Computed values

DFT-PBEsol gives diffusion of the interstitial N along the Σ5 (310)[001] symmetric tilt grain boundary in fluorite NiSi2 (remark: not checked against measurements) a defect formation energy at the boundary minus that of the same defect in bulk NiSi2 of -1.76 eV.